Computed values

barium strontium oxide (BaSr₂O₃) [P3̄m1, #164], copper atom occupying a strontium lattice site by r²SCAN, against HSE06's band edges -> donor ionization energy 3.16 eV, acceptor CTL w.r.t. VBM 1.93 eV, energy separation between the deepest defect level and the nearest band edge 1.93 eV